Relaxed structures from a DFT study of interstitial O near the interface of amorphous HfO2 on amorphous In2O3

They can include metastable forms and reference structures, such as a clean host or a free molecule. Learned potentials proposed many of the starting structures, and made any amorphous part.

A periodic cell (Hf40In52O159, charge +1, net moment 1 μB), relaxed in r2SCAN:
251
Lattice="11 0 0 0 11 0 0 0 26.2338" pbc="T T T"
Hf 7.729 8.176 0.194
O 5.859 9.503 0.227
Hf 5.554 5.53 0.276
O 9.535 7.183 0.257
O 10.979 4.618 0.409
O 1.07 0.869 0.549
In 9.842 0.258 0.649
In 1.805 5.729 0.565
O 3.879 6.495 0.559
O 7.739 0.899 0.752
O 2.726 3.709 0.97
O 2.803 9.707 1.095
In 5.733 0.379 1.363
In 0.766 2.929 1.35
In 4.345 8.346 1.419
O 3.792 1.31 1.574
O 6.483 7.261 1.639
O 8.665 9.363 1.659
O 9.903 2.048 1.881
In 10.717 8.358 1.868
In 7.93 2.935 2.035
O 5.652 4.629 2.045
O 1.503 7.292 2.055
In 2.126 0.177 2.421
O 6.118 2.047 2.639
In 4.23 3.115 2.635
O 1.052 4.793 2.877
O 0.177 10.238 3.015
O 8.268 4.766 3.116
O 1.36 1.978 3.249
O 5.55 10.175 3.168
In 7.42 9.222 3.283
In 6.464 5.995 3.423
O 4.27 7.511 3.404
In 10.194 5.38 3.603
In 2.381 6.474 3.728
O 10.079 7.485 3.739
In 10.293 1.52 3.905
O 8.271 2.087 4.105
O 3.585 4.548 4.118
In 6.317 0.999 4.541
O 7.141 7.626 4.487
O 2.631 10.586 4.488
O 4.31 2.009 4.624
In 1.69 3.589 4.567
O 10.511 3.519 4.825
In 4.192 9.07 4.839
O 7.818 10.499 4.881
In 0.739 9.619 4.976
O 2.199 8.063 5.274
O 6.432 5.045 5.393
In 8.269 3.699 5.472
O 1.421 5.54 5.537
In 8.942 7.59 5.584
O 10.705 0.575 5.686
In 4.828 3.707 5.785
O 9.314 5.569 5.779
In 3.168 0.879 6.116
O 6.681 2.42 6.21
O 5.034 10.657 6.151
O 10.244 9.074 6.369
O 1.817 2.648 6.458
In 8.921 10.714 6.595
O 4.565 7.876 6.654
In 10.923 4.721 6.845
In 2.703 6.649 6.87
In 6.05 6.334 7.128
O 4.231 5.15 7.243
O 7.607 7.84 7.191
O 4.196 2.301 7.436
O 9.616 3.118 7.437
In 0.311 1.635 7.527
O 10.907 7.093 7.614
O 1.822 10.91 7.622
In 6.003 1.389 7.879
In 5.663 9.357 7.864
O 7.358 10.758 8.061
O 1.626 5.077 8.159
O 1.125 7.601 8.27
O 10.007 0.238 8.403
In 3 3.579 8.53
O 10.181 6.265 8.536
O 7.331 5.206 8.634
In 0.277 9.546 8.583
O 4.688 10.975 9.02
In 8.156 7.251 9.138
O 5.913 7.687 9.115
O 1.491 2.164 9.374
In 8.676 3.465 9.352
In 2.675 0.371 9.618
O 6.604 2.417 9.604
O 9.54 8.867 9.652
O 10.464 4.225 10.039
In 0.881 5.726 9.963
In 8.534 10.803 10.021
O 4.026 4.235 10.177
In 6.029 4.516 10.177
O 1.438 9.872 10.348
O 9.26 1.779 10.67
In 5.547 0.863 10.886
O 6.612 10.022 10.863
O 3.474 7.38 11.147
In 0.275 2.686 11.153
O 7.903 7.344 11.212
In 5.591 8.03 11.167
O 7.815 4.283 11.326
O 3.57 1.161 11.362
O 0.457 7.078 11.439
O 1.694 4.645 11.643
O 5.717 5.939 11.723
In 9.709 8.244 11.799
In 1.962 8.568 11.907
In 3.676 5.41 12.017
O 9.014 10.249 12.054
O 6.709 1.202 12.519
In 8.249 2.606 12.471
O 0.959 1.527 12.814
In 7.635 5.896 12.759
O 10.217 3.629 12.897
In 0.189 5.452 13.029
In 3.008 2.263 13.074
O 4.469 3.693 13.134
O 5.815 8.645 13.185
In 7.144 10.251 13.196
O 0.224 8.998 13.273
O 9.492 6.778 13.417
O 3.143 9.053 13.544
In 10.297 10.842 13.572
O 9.243 1.566 14.049
O 7.209 3.486 14.214
O 3.95 6.098 14.156
O 1.581 3.922 14.264
O 3.645 1.011 14.612
Hf 0.123 2.608 14.628
O 6.673 6.026 14.592
O 8.821 9.374 14.639
Hf 4.536 8.094 14.748
Hf 5.406 4.3 14.836
O 0.769 6.41 14.793
In 2.248 10.429 14.8
O 6.891 0.333 15.147
O 0.492 0.513 15.197
Hf 10.454 7.988 15.166
Hf 2.442 5.497 15.55
Hf 7.937 2.189 15.651
O 9.688 3.616 15.673
O 1.213 8.826 15.71
O 6.24 8.448 15.813
O 3.599 3.848 15.938
O 3.871 9.743 16.072
Hf 4.926 0.62 16.201
O 5.9 2.59 16.279
O 9.208 6.517 16.26
O 3.368 7.178 16.352
Hf 7.145 6.824 16.474
Hf 8.068 10.047 16.494
O 9.142 0.798 16.602
O 0.906 2.442 16.617
O 5.703 5.344 16.732
O 10.025 9.29 16.886
Hf 9.397 4.726 17.303
Hf 0.102 0.771 17.429
O 1.76 5.053 17.39
Hf 2.281 8.526 17.39
O 8.046 3.215 17.502
O 6.253 10.716 17.486
O 3.658 1.159 17.631
Hf 2.579 3.115 17.668
O 7.816 8.353 17.779
O 1.511 10.403 17.892
Hf 6.252 3.976 18.032
O 0.676 7.476 18.119
O 7.659 5.606 18.26
O 4.409 3.428 18.568
O 10.621 4.455 18.793
Hf 9.936 8.608 18.824
O 8.498 10.364 18.81
O 10.078 1.574 19.042
O 1.5 1.669 18.966
Hf 6.579 9.668 19.132
O 3.179 9.037 19.204
Hf 2.933 0.147 19.384
Hf 1.223 5.825 19.374
O 5.838 7.832 19.383
O 2.138 3.887 19.649
O 3.165 6.258 19.579
O 9.075 7.175 19.897
O 4.971 10.718 19.912
Hf 0.244 2.931 20.145
O 6.137 4.471 20.096
Hf 7.153 6.4 20.221
O 10.518 9.903 20.242
Hf 8.948 0.597 20.424
Hf 4.097 3.67 20.535
Hf 4.038 7.662 20.519
O 7.215 1.8 20.583
O 0.52 7.42 20.638
O 3.675 1.701 20.789
O 7.202 10.243 21.05
O 0.299 4.911 21.189
O 1.942 10.748 21.213
O 9.589 2.486 21.348
O 8.44 5.129 21.294
Hf 5.636 0.776 21.533
O 5.492 6.647 21.532
Hf 0.863 9.095 21.724
Hf 7.467 3.481 21.834
Hf 9.915 6.526 21.834
O 1.099 2.465 21.998
O 3.211 4.736 21.987
O 7.815 7.598 21.975
O 2.798 8.051 22.051
O 5.385 2.851 22.152
O 9.345 0.12 22.367
O 10.027 8.523 22.628
O 4.271 10.918 22.718
Hf 2.491 1.062 22.816
Hf 8.061 9.559 22.872
Hf 1.334 4.447 23.027
O 6.486 4.775 23.208
O 0.646 6.454 23.219
Hf 10.25 1.777 23.289
Hf 6.534 6.795 23.382
O 6.802 0.32 23.502
O 8.234 2.775 23.516
Hf 4.463 4.402 23.611
O 6.183 8.825 23.634
O 0.836 0.59 23.827
O 3.005 2.83 23.806
O 1.174 9.037 23.806
O 9.194 6.29 23.881
O 10.774 3.648 24.015
O 4.611 6.426 24.03
Hf 2.652 7.315 24.012
O 2.516 5.238 24.509
Hf 5.053 10.307 24.524
Hf 10.488 7.88 24.673
O 8.603 9.028 24.785
O 3.163 0.436 24.853
O 3.545 8.92 24.904
O 9.379 1.112 25.023
Hf 7.458 1.773 25.102
In 9.406 4.754 25.303
O 6.931 6.564 25.429
O 4.989 3.893 25.508
Hf 1.794 10.101 25.533
O 5.503 1.147 25.562
O 1.295 7.394 25.596
In 3.551 2.254 25.855
O 7.864 3.6 26.178
O 10.889 9.523 26.225

A periodic cell (Hf40In52O159, charge +2, net moment 2 μB), relaxed in r2SCAN:
251
Lattice="11 0 0 0 11 0 0 0 26.2338" pbc="T T T"
O 10.887 9.495 0.006
Hf 7.736 8.147 0.2
Hf 5.616 5.46 0.278
O 9.539 7.164 0.275
O 5.85 9.467 0.261
O 10.966 4.581 0.417
In 1.816 5.676 0.529
In 9.828 0.227 0.633
O 1.066 0.827 0.559
O 3.915 6.399 0.561
O 7.728 0.89 0.753
O 2.724 3.654 0.97
O 2.788 9.659 1.112
In 0.756 2.883 1.347
In 4.321 8.277 1.346
In 5.736 0.333 1.384
O 3.797 1.26 1.582
O 6.523 7.191 1.632
O 8.671 9.352 1.672
O 9.905 1.991 1.899
In 10.73 8.317 1.872
In 7.927 2.867 2.029
O 5.686 4.567 2.053
O 1.505 7.222 2.053
In 2.13 0.133 2.428
In 4.245 3.072 2.622
O 6.117 1.996 2.675
O 1.049 4.719 2.851
O 0.195 10.172 3.056
O 8.255 4.681 3.186
O 5.614 10.172 3.243
O 1.349 1.913 3.255
In 7.481 9.191 3.324
In 6.427 5.988 3.415
O 4.301 7.495 3.366
In 10.208 5.329 3.56
In 2.411 6.441 3.725
O 10.055 7.422 3.739
In 10.301 1.425 3.925
O 8.28 1.985 4.101
O 3.591 4.547 4.071
In 1.727 3.54 4.515
O 7.168 7.58 4.502
O 2.658 10.564 4.506
In 6.332 0.945 4.57
O 4.259 2.029 4.625
O 10.516 3.446 4.796
In 4.227 9.067 4.798
O 7.871 10.427 4.949
In 0.772 9.565 5.008
O 2.234 8.037 5.242
In 8.22 3.685 5.345
O 6.391 5.061 5.38
O 1.422 5.528 5.493
In 8.952 7.484 5.615
O 10.715 0.457 5.71
In 4.792 3.732 5.772
O 9.309 5.458 5.785
In 3.175 0.881 6.123
O 5.076 10.724 6.14
O 6.66 2.451 6.165
O 1.751 2.637 6.447
O 10.343 8.887 6.45
O 4.601 7.944 6.611
In -0.001 4.516 6.719
In 8.976 10.54 6.663
In 2.617 6.722 6.93
In 6.006 6.369 7.081
O 4.177 5.211 7.203
O 7.587 7.868 7.205
O 4.196 2.342 7.417
O 9.681 3.046 7.512
In 0.326 1.522 7.573
O 1.889 10.903 7.629
O 10.404 6.665 7.704
In 5.626 9.421 7.841
In 6.025 1.434 7.855
O 1.541 4.998 8.117
O 7.384 10.793 8.071
O 10.108 0.055 8.426
In 2.976 3.588 8.511
O 1.594 7.616 8.533
O 7.255 5.297 8.636
In 0.386 9.3 8.616
O 9.879 6.303 8.793
O 4.696 0.03 8.992
O 5.789 7.786 9.145
In 7.912 7.404 9.234
O 1.494 2.169 9.376
In 8.732 3.59 9.357
In 2.667 0.362 9.638
O 6.618 2.458 9.578
O 9.516 8.812 9.662
In 1.149 5.952 9.914
O 10.522 4.466 10.029
In 8.611 10.843 10.008
O 3.996 4.28 10.147
In 6.003 4.518 10.17
O 1.385 9.941 10.421
O 9.329 1.878 10.604
O 6.646 10.048 10.846
In 5.587 0.881 10.851
In 0.334 2.83 11.116
O 3.42 7.37 11.206
In 5.51 8.066 11.224
O 3.614 1.166 11.338
O 7.825 4.331 11.283
O 7.813 7.433 11.299
O 0.439 7.13 11.445
O 1.708 4.711 11.595
O 5.701 5.949 11.713
In 9.681 8.269 11.811
In 1.934 8.614 11.946
O 9.045 10.307 12.025
In 3.682 5.407 12.06
In 8.281 2.652 12.434
O 6.751 1.247 12.477
O 0.989 1.621 12.776
O 10.227 3.686 12.838
In 7.614 5.907 12.776
In 0.188 5.515 12.984
In 3.039 2.243 13.054
O 4.474 3.694 13.13
O 5.781 8.723 13.198
In 7.158 10.291 13.175
O 0.198 9.023 13.291
O 9.472 6.797 13.407
O 3.131 9.074 13.566
In 10.3 10.877 13.572
O 9.263 1.618 14.017
O 7.218 3.544 14.179
O 1.574 3.994 14.238
O 3.958 6.111 14.172
O 3.659 1.022 14.606
Hf 0.144 2.658 14.6
O 6.647 6.071 14.597
O 8.809 9.422 14.611
Hf 5.398 4.332 14.843
O 0.765 6.456 14.768
Hf 4.535 8.128 14.777
In 2.255 10.453 14.834
O 6.894 0.375 15.126
O 0.507 0.558 15.166
Hf 10.448 8.02 15.158
Hf 2.425 5.528 15.544
Hf 7.946 2.231 15.616
O 9.698 3.659 15.64
O 1.204 8.852 15.719
O 6.254 8.485 15.815
O 3.588 3.877 15.93
O 3.884 9.768 16.083
Hf 4.936 0.65 16.2
O 5.906 2.627 16.253
O 9.199 6.545 16.252
O 3.356 7.208 16.355
Hf 7.145 6.85 16.483
Hf 8.061 10.082 16.479
O 9.144 0.832 16.573
O 0.908 2.474 16.596
O 5.702 5.366 16.738
O 10.009 9.317 16.866
Hf 9.407 4.75 17.287
Hf 0.099 0.807 17.415
O 1.743 5.079 17.384
Hf 2.258 8.538 17.404
O 8.055 3.243 17.471
O 6.26 10.748 17.478
O 3.657 1.187 17.623
Hf 2.577 3.143 17.661
O 7.818 8.38 17.781
O 1.504 10.431 17.876
Hf 6.26 3.994 18.029
O 0.653 7.497 18.127
O 7.665 5.623 18.258
O 4.411 3.453 18.558
O 10.615 4.465 18.79
Hf 9.908 8.63 18.809
O 8.494 10.392 18.801
O 10.075 1.583 19.04
O 1.495 1.693 18.95
Hf 6.576 9.687 19.125
O 3.167 9.06 19.202
Hf 2.928 0.168 19.373
Hf 1.214 5.838 19.377
O 5.84 7.849 19.376
O 2.137 3.905 19.646
O 3.153 6.284 19.568
O 9.075 7.192 19.901
O 4.968 10.734 19.901
Hf 0.238 2.942 20.142
O 6.144 4.474 20.094
Hf 7.155 6.41 20.219
O 10.505 9.902 20.243
Hf 8.948 0.601 20.425
Hf 4.097 3.677 20.528
Hf 4.035 7.681 20.509
O 7.213 1.802 20.588
O 0.527 7.417 20.655
O 3.673 1.71 20.783
O 7.198 10.242 21.051
O 0.292 4.909 21.192
O 1.936 10.755 21.203
O 8.439 5.135 21.292
O 9.585 2.487 21.352
Hf 5.63 0.782 21.526
O 5.486 6.655 21.516
Hf 0.858 9.099 21.722
Hf 7.467 3.487 21.833
Hf 9.916 6.527 21.835
O 1.096 2.462 21.994
O 3.207 4.731 21.989
O 7.814 7.595 21.986
O 2.803 8.066 22.05
O 5.383 2.853 22.15
O 9.338 0.118 22.372
O 10.029 8.519 22.637
O 4.272 10.917 22.721
Hf 2.48 1.054 22.811
Hf 8.064 9.553 22.877
Hf 1.332 4.437 23.022
O 6.479 4.777 23.205
O 0.663 6.449 23.218
Hf 10.247 1.772 23.287
Hf 6.504 6.799 23.37
O 6.802 0.322 23.515
O 8.229 2.789 23.53
Hf 4.459 4.386 23.608
O 6.181 8.828 23.641
O 0.826 0.582 23.822
O 3.007 2.812 23.805
O 1.177 9.027 23.812
O 9.223 6.275 23.892
O 10.78 3.636 24.019
O 4.588 6.418 24.002
Hf 2.645 7.3 23.998
O 2.509 5.218 24.52
Hf 5.044 10.297 24.521
Hf 10.492 7.86 24.676
O 8.605 9.015 24.795
O 3.151 0.409 24.855
O 3.55 8.89 24.93
O 9.367 1.114 25.028
Hf 7.441 1.759 25.091
In 9.401 4.721 25.294
O 6.927 6.558 25.41
O 5 3.851 25.498
Hf 1.79 10.073 25.54
O 5.497 1.112 25.58
O 1.302 7.377 25.604
In 3.554 2.22 25.85
O 7.834 3.61 26.199

A periodic cell (Hf40In52O159, charge +1, net moment 1 μB), relaxed in r2SCAN:
251
Lattice="11 0 0 0 11 0 0 0 26.2338" pbc="T T T"
O 10.876 9.53 0.031
Hf 5.417 5.497 0.118
Hf 7.716 8.21 0.235
O 9.487 7.164 0.265
O 5.839 9.511 0.262
O 1.094 0.882 0.501
In 9.759 0.249 0.604
O 10.932 4.67 0.709
O 3.843 6.507 0.715
O 7.67 0.978 0.79
In 1.769 5.812 0.862
O 2.743 3.741 0.965
O 2.788 9.8 1.074
In 0.784 2.855 1.281
In 5.729 0.398 1.418
In 4.306 8.418 1.441
O 3.816 1.348 1.573
O 8.661 9.438 1.696
O 9.911 1.984 1.812
O 5.89 4.527 1.773
O 6.562 7.458 1.87
In 7.915 2.896 1.996
In 10.64 8.541 2.002
O 1.397 7.52 2.124
In 2.135 0.218 2.449
In 4.271 3.19 2.56
O 6.071 2.073 2.822
O 8.407 4.724 2.934
O 1.396 5.073 3.044
O 1.386 2.079 3.191
O 0.24 10.321 3.224
O 5.713 10.272 3.239
In 6.686 5.855 3.312
In 7.382 9.011 3.333
O 3.974 8.024 3.436
O 4.377 5.287 3.494
In 10.302 5.325 3.482
O 9.943 7.406 3.671
In 10.378 1.438 3.839
In 2.143 6.983 3.957
O 8.367 2.027 4.069
In 6.603 0.914 4.545
O 2.72 10.823 4.496
O 3.732 2.827 4.615
O 10.557 3.491 4.582
In 1.693 3.723 4.694
O 3.751 5.504 4.659
O 7.122 7.448 4.654
O 7.992 10.293 4.887
In 4.286 9.373 4.973
O 6.615 4.97 5.306
In 0.949 9.93 5.356
In 8.45 3.604 5.51
In 9.09 7.502 5.623
O 2.297 8.318 5.592
O 10.608 0.592 5.737
O 9.422 5.49 5.719
O 1.393 5.715 5.676
O 5.097 0.196 5.93
In 5.013 3.836 5.971
In 3.168 1.196 6.064
O 6.731 2.438 6.156
O 10.447 8.891 6.482
O 1.696 2.742 6.584
In 6.187 6.645 6.723
O 4.845 8.319 6.73
In 8.989 10.465 6.667
In 10.888 4.963 7.141
In 2.763 6.813 7.121
O 4.457 5.499 7.161
O 7.802 7.907 7.258
O 9.667 3.101 7.358
O 1.894 10.986 7.368
O 4.241 2.503 7.451
In 0.254 1.558 7.575
In 5.965 1.316 7.738
O 7.41 10.781 8.018
O 1.764 5.083 8.201
O 10.281 6.585 8.409
In 5.88 9.272 8.353
O 10.146 10.959 8.419
O 7.454 5.022 8.541
In 0.186 8.941 8.626
In 2.858 3.451 8.663
O 1.845 7.727 8.727
O 4.607 10.961 8.856
In 8.299 6.973 9.133
O 6.024 7.355 9.161
In 8.692 3.398 9.292
O 1.462 2.012 9.41
In 2.566 0.144 9.481
O 6.581 2.303 9.514
O 10.547 4.237 9.771
In 0.855 5.984 9.834
O 9.441 8.771 9.78
In 6.042 4.521 10.021
In 8.616 10.745 9.985
O 4.065 4.105 10.177
O 1.249 9.874 10.414
O 6.552 9.855 10.451
O 9.309 1.73 10.611
In 5.545 0.741 10.728
In 0.292 2.829 11.103
O 3.56 0.928 11.244
O 7.822 4.161 11.23
O 7.908 7.156 11.249
In 5.7 7.817 11.215
O 3.56 7.328 11.304
O 1.643 4.673 11.527
O 0.433 7.103 11.511
O 5.73 5.732 11.767
In 9.628 8.195 11.879
In 1.983 8.552 11.857
In 3.653 5.3 11.975
O 8.907 10.214 12.08
O 6.682 1.019 12.393
In 8.187 2.485 12.378
O 0.945 1.574 12.76
O 10.173 3.655 12.819
In 7.695 5.672 12.776
In 3.071 2.033 12.925
In 0.212 5.469 13.02
O 4.335 3.603 13.156
O 5.781 8.672 13.151
O 0.155 9.03 13.311
In 7.153 10.203 13.351
In 10.401 10.947 13.352
O 9.477 6.727 13.469
O 3.065 9.044 13.563
O 9.214 1.552 13.988
O 7.139 3.444 14.09
O 3.978 6.043 14.189
O 1.457 4.023 14.283
O 3.626 0.957 14.593
Hf 0.084 2.643 14.601
O 6.729 5.96 14.595
Hf 4.471 8.077 14.726
O 8.718 9.302 14.716
Hf 5.333 4.3 14.803
O 0.784 6.499 14.766
In 2.194 10.405 14.847
O 0.453 0.53 15.139
O 6.859 0.367 15.159
Hf 10.425 8.022 15.162
Hf 7.902 2.231 15.601
O 9.626 3.647 15.622
Hf 2.394 5.511 15.551
O 6.143 8.409 15.804
O 1.166 8.837 15.775
O 3.535 3.841 15.935
O 3.833 9.744 16.094
Hf 4.882 0.612 16.207
O 5.866 2.621 16.235
O 9.222 6.549 16.302
O 3.316 7.195 16.339
Hf 7.123 6.829 16.434
Hf 8.058 10.096 16.524
O 9.099 0.86 16.586
O 0.841 2.438 16.604
O 5.651 5.366 16.705
O 10.03 9.424 16.939
Hf 9.37 4.74 17.291
Hf 0.053 0.739 17.405
O 1.702 5.065 17.391
Hf 2.256 8.517 17.43
O 8 3.246 17.461
O 6.211 10.706 17.479
O 3.622 1.17 17.626
Hf 2.523 3.115 17.644
O 7.792 8.372 17.762
O 1.514 10.409 17.895
Hf 6.204 4.002 17.999
O 7.618 5.622 18.246
O 0.633 7.494 18.173
O 4.365 3.436 18.542
O 10.572 4.447 18.802
Hf 9.885 8.613 18.823
O 8.438 10.382 18.823
O 10.051 1.542 19.04
O 1.462 1.661 18.958
Hf 6.532 9.666 19.135
O 3.153 9.025 19.255
Hf 2.895 0.143 19.387
Hf 1.178 5.821 19.397
O 5.807 7.828 19.436
O 2.092 3.881 19.637
O 3.123 6.261 19.595
O 9.046 7.165 19.906
O 4.945 10.744 19.896
Hf 0.207 2.918 20.133
O 6.099 4.476 20.081
Hf 7.124 6.395 20.229
O 10.468 9.869 20.264
Hf 8.913 0.588 20.43
Hf 4.052 3.648 20.504
O 7.181 1.78 20.578
Hf 4.005 7.637 20.574
O 0.503 7.395 20.706
O 3.612 1.691 20.806
O 7.161 10.219 21.064
O 0.259 4.896 21.206
O 1.897 10.723 21.218
O 9.553 2.483 21.338
O 8.404 5.129 21.308
Hf 5.606 0.759 21.541
O 5.469 6.633 21.608
Hf 7.434 3.469 21.811
Hf 0.827 9.075 21.763
O 3.165 4.716 21.948
Hf 9.875 6.523 21.864
O 1.034 2.455 22.018
O 7.802 7.596 21.993
O 5.352 2.847 22.127
O 2.769 8.004 22.118
O 9.314 0.115 22.374
O 10.002 8.518 22.676
O 4.238 10.872 22.706
Hf 2.455 1.043 22.802
Hf 8.032 9.558 22.893
Hf 1.289 4.428 23.044
O 6.479 4.746 23.227
Hf 10.207 1.782 23.288
O 0.55 6.407 23.284
Hf 6.594 6.752 23.435
O 6.749 0.297 23.485
O 8.197 2.717 23.465
Hf 4.427 4.387 23.544
O 6.182 8.782 23.688
O 0.795 0.562 23.819
O 2.97 2.811 23.784
O 9.082 6.291 23.919
O 1.154 8.982 23.869
O 10.766 3.631 24.134
Hf 2.627 7.281 24.089
O 4.662 6.363 24.192
O 2.539 5.215 24.44
Hf 5.034 10.284 24.527
Hf 10.463 7.865 24.724
O 3.146 0.426 24.815
O 8.589 9.056 24.829
O 9.296 1.063 24.995
O 3.528 8.892 24.961
Hf 7.409 1.805 25.084
O 4.976 3.8 25.419
In 9.453 4.833 25.437
O 6.888 6.588 25.546
Hf 1.768 10.135 25.54
O 5.484 1.107 25.567
O 1.256 7.275 25.649
In 3.536 2.229 25.83
O 7.94 3.561 26.116

A periodic cell (Hf40In52O159, charge -1, net moment 1 μB), relaxed in r2SCAN:
251
Lattice="11 0 0 0 11 0 0 0 26.2338" pbc="T T T"
O 10.787 9.324 0.03
O 10.679 4.333 0.058
O 7.547 0.433 0.348
Hf 5.405 5.447 0.349
Hf 7.604 8.05 0.286
O 5.652 9.365 0.258
O 9.39 7.116 0.361
In 9.589 10.994 0.428
O 0.927 0.645 0.482
O 2.321 3.478 0.73
O 3.646 6.29 0.667
In 1.576 5.503 0.841
O 2.567 9.559 1.131
In 0.447 2.603 1.159
In 4.155 8.213 1.341
In 5.741 0.182 1.413
O 3.78 1.203 1.642
O 6.25 7.135 1.633
O 9.588 1.679 1.733
O 8.494 9.347 1.681
In 7.941 3.091 2.033
O 5.694 4.466 2.038
In 10.471 8.404 2.041
O 0.394 4.379 2.42
O 0.876 6.919 2.43
In 2.076 0.065 2.468
O 6.323 1.858 2.528
O 8.317 5.036 2.658
In 4.446 2.897 2.752
O 0.95 1.711 3.12
O 3.742 7.849 3.326
O 0.194 10.066 3.283
In 6.582 5.92 3.446
O 5.796 10.237 3.357
In 10.076 5.639 3.537
In 7.575 9.034 3.596
In 9.965 0.945 3.731
O 3.175 4.223 3.655
O 9.221 7.696 3.729
O 8.42 2.415 4.052
In 1.376 3.404 4.18
In 2.066 6.937 4.181
O 2.83 10.777 4.476
In 6.577 1.079 4.578
O 6.36 7.683 4.577
O 8.311 10.692 4.678
O 4.725 2.19 4.767
In 4.481 9.098 4.851
O 10.584 4.024 5.009
O 5.854 4.926 5.125
O 0.128 6.602 5.171
In 1.014 9.995 5.387
O 10.73 0.824 5.697
In 4.059 4.134 5.731
O 2.449 5.583 5.738
O 8.327 5.631 5.673
O 2.363 8.418 5.677
In 8.608 3.586 5.8
In 9.418 7.475 6.021
In 3.452 1.031 6.092
O 1.999 2.721 6.124
O 5.318 10.813 6.201
O 7.54 1.87 6.441
In 6.34 6.387 6.604
O 10.419 9.266 6.602
In 0.315 5.097 6.696
O 4.802 8.036 6.733
In 8.991 10.946 6.713
O 7.695 8.045 7.103
In 3.041 6.985 7.303
O 4.303 2.525 7.447
O 1.969 0.083 7.49
In 0.521 1.817 7.485
O 9.99 3.376 7.55
O 4.51 5.361 7.579
In 6.095 1.508 7.874
In 5.871 9.422 7.933
O 10.114 6.501 7.963
O 1.726 5.138 8.242
O 7.505 10.797 8.228
O 10.24 0.362 8.456
O 7.522 5.251 8.612
O 1.715 7.874 8.636
In 0.43 9.515 8.58
In 3.205 3.807 8.712
O 4.784 0.107 9.013
In 8.258 7.297 9.05
O 6.12 7.819 9.21
O 1.648 2.326 9.334
In 8.904 3.731 9.389
In 0.579 6.301 9.526
In 2.771 0.493 9.598
O 6.707 2.508 9.604
O 9.676 8.907 9.669
In 8.727 10.942 10.014
In 6.161 4.683 10.078
O 10.548 4.653 10.273
O 4.246 4.14 10.388
O 1.461 10.117 10.424
O 9.454 1.986 10.65
In 5.644 1.024 10.892
O 6.679 10.15 10.962
In 0.457 2.946 11.115
O 8.038 7.39 11.187
O 3.636 7.458 11.218
In 5.729 8.127 11.209
O 7.895 4.372 11.338
O 3.647 1.238 11.38
O 0.581 7.158 11.42
O 5.824 6.017 11.727
O 1.887 4.513 11.801
In 9.794 8.324 11.794
In 2.078 8.658 11.801
In 3.784 5.468 12.03
O 9.113 10.354 12.021
O 6.824 1.327 12.527
In 8.369 2.709 12.462
In 7.722 5.974 12.748
O 0.971 1.604 12.775
In 0.299 5.53 12.872
O 10.299 3.717 12.958
In 3.024 2.381 13.061
O 4.554 3.728 13.199
O 5.891 8.713 13.248
In 7.228 10.347 13.166
O 0.283 9.086 13.261
In 10.516 0.017 13.365
O 9.585 6.841 13.403
O 3.167 9.078 13.535
O 9.291 1.584 14.042
O 7.277 3.523 14.25
O 4.012 6.127 14.189
O 1.669 3.88 14.368
O 3.647 1.058 14.601
Hf 0.154 2.663 14.648
O 6.756 6.047 14.597
O 8.806 9.338 14.639
O 0.83 6.426 14.719
Hf 4.567 8.13 14.737
Hf 5.471 4.326 14.846
In 2.273 10.438 14.795
O 6.902 0.349 15.14
Hf 10.469 8.016 15.102
O 0.531 0.541 15.181
Hf 2.469 5.512 15.543
Hf 7.961 2.189 15.636
O 9.707 3.618 15.709
O 1.22 8.829 15.717
O 6.236 8.441 15.872
O 3.647 3.881 15.999
O 3.894 9.765 16.055
Hf 4.924 0.636 16.181
O 5.921 2.599 16.283
O 9.246 6.529 16.279
O 3.378 7.197 16.369
Hf 7.17 6.822 16.473
Hf 8.074 10.037 16.46
O 9.143 0.789 16.6
O 0.892 2.435 16.667
O 5.726 5.362 16.748
O 10.037 9.323 16.901
Hf 9.397 4.731 17.312
Hf 0.094 0.73 17.4
O 1.751 5.067 17.391
Hf 2.25 8.487 17.402
O 8.048 3.213 17.512
O 6.248 10.708 17.47
O 3.645 1.145 17.623
Hf 2.587 3.114 17.644
O 7.835 8.338 17.797
O 1.512 10.374 17.895
Hf 6.249 3.963 18.023
O 0.648 7.465 18.174
O 7.655 5.596 18.286
O 4.418 3.382 18.587
O 10.612 4.418 18.799
Hf 9.883 8.588 18.814
O 8.464 10.347 18.81
O 10.068 1.5 19.044
O 1.491 1.62 18.985
Hf 6.546 9.634 19.103
O 3.172 8.991 19.21
Hf 2.909 0.102 19.369
Hf 1.207 5.791 19.39
O 5.811 7.8 19.42
O 2.127 3.849 19.633
O 3.133 6.245 19.627
O 9.051 7.148 19.927
O 4.948 10.684 19.897
Hf 0.226 2.871 20.113
O 6.132 4.42 20.12
Hf 7.114 6.372 20.243
O 10.455 9.831 20.291
Hf 8.92 0.524 20.417
Hf 4.082 3.584 20.544
O 7.177 1.721 20.583
Hf 3.991 7.645 20.582
O 0.509 7.366 20.718
O 3.624 1.627 20.823
O 7.16 10.154 21.049
O 0.273 4.851 21.183
O 1.917 10.632 21.197
O 9.55 2.419 21.334
O 8.415 5.072 21.295
Hf 5.608 0.689 21.547
O 5.437 6.596 21.562
Hf 7.419 3.426 21.787
Hf 9.873 6.475 21.84
Hf 0.808 9.028 21.811
O 1.054 2.38 21.975
O 3.182 4.645 21.966
O 7.752 7.53 21.998
O 2.741 7.967 22.146
O 5.371 2.764 22.154
O 9.256 0.044 22.375
O 9.961 8.44 22.695
O 4.217 10.807 22.714
Hf 2.459 0.966 22.783
Hf 8.009 9.459 22.89
Hf 1.295 4.353 22.997
Hf 10.224 1.67 23.232
O 6.433 4.711 23.208
O 0.536 6.321 23.274
Hf 6.461 6.727 23.427
O 6.725 0.262 23.453
O 8.212 2.816 23.525
Hf 4.394 4.321 23.632
O 6.099 8.764 23.645
O 0.757 0.399 23.697
O 2.984 2.708 23.763
O 9.048 6.192 23.872
O 1.072 8.825 23.935
O 10.763 3.527 24.022
O 4.547 6.354 24.093
Hf 2.539 7.164 24.117
O 2.493 5.109 24.424
Hf 4.922 10.192 24.552
O 3.036 0.319 24.836
Hf 10.38 7.672 24.793
O 8.479 8.888 24.829
O 9.321 1.105 24.94
Hf 7.289 1.62 25.024
In 8.991 4.446 24.96
O 3.439 8.791 25.009
O 5.338 1.041 25.533
O 4.869 3.814 25.536
O 6.831 6.423 25.47
Hf 1.668 10.012 25.559
O 1.159 7.075 25.73
In 3.463 2.146 25.868
O 7.662 3.381 26.151
